First-principles data

Compound  Symmetry  Functional  Electron effective mass m* [m₀]
Mg2Cd4S4TeSe  Cm  r2SCAN  0.17